Calculated properties

When Ba1 Ga4 Si4 Sr3 (space group P6̄m2) is calculated with r2SCAN, the formation energy per atom is -0.55 eV atom⁻¹.